## ScZnInO4 (space group R3m), boron at the zinc position, 1 in 4
LDA results
remark: doubtful
total spin magnetic moment of the cell: 0.104 μB
maximum atom-resolved spin moment: 0.028 μB

## Mo3CrS4Se4 (space group P3m1), Ta substituting for Mo (next to 6 S), 1 in 9
r2SCAN+rVV10 results
remark: doubtful: the moment doesn't fit the electron count, so bands are partly filled on this k-mesh
total spin magnetic moment of the cell: 5.984 μB
maximum atom-resolved spin moment: 2.175 μB

## Al₂CdO₄ (space group I4₁/amd, #141), Tl_Cd center, on 1 of 4 sublattice sites
HSE06 results
remark: doubtful
total spin magnetic moment of the cell: 0.500 μB
maximum atom-resolved spin moment: 0.159 μB

## Al₄InSb₅ (space group P1, #1), neutral V_Sb center (site 3 of 5), supercell size: 30 atoms
PBE+D3(BJ) results
remark: doubtful: the moment doesn't fit the electron count, so bands are partly filled on this k-mesh
total spin magnetic moment of the cell: 0.778 μB
maximum atom-resolved spin moment: 0.059 μB